{"compound": "CoNiPt2Si4", "space_group": "Pm, No. 6", "system": "neutral silicon-site vacancy (V_Si) (site 2 of 4), calculated in a cell of 32 atoms", "method": "LDA", "density of states within about 0.4 eV of the Fermi level [states/eV per atom]": 0.348}
{"compound": "TiMoGe2Si2", "space_group": "C2", "method": "r2SCAN+rVV10", "density of states within about 0.4 eV of the Fermi level [states/eV per atom]": 0.361}
{"compound": "MoS8TaW2", "space_group": "Pmm2, No. 25", "system": "niobium on the tungsten site (Nb_W) (site 1 of 2), doped with 12.5% niobium", "method": "r2SCAN+D3(BJ)", "density of states within about 0.4 eV of the Fermi level [states/eV per atom]": 0.254}
{"compound": "Heusler MnNi2Si", "system": "neutral nickel-site vacancy (V_Ni), calculated in a cell of 32 atoms", "method": "PBEsol", "density of states within about 0.4 eV of the Fermi level [states/eV per atom]": 0.659, "spin polarisation near the Fermi level [%]": -27.05, "net spin moment of the cell [μB]": 29.68, "largest spin moment on one atom [μB]": 3.298}